Simulation summary

Compound	Space group	Method	Bulk modulus [GPa]
NiCu6Zn	P4/mmm	DFT (r2SCAN)	164
SrSbF7	P-1	DFT (r2SCAN)	35